Calculated properties

At the PBE0-D3(BJ)//ωB97X-D3(BJ) level, the gas-phase dissociation tmeda → (CH3)2NCH2CH2 + NMe2 (parent molecule: tetramethylethylenediamine) (remark: not checked against measurements) shows a bond dissociation energy at 0 K of 3.10 eV.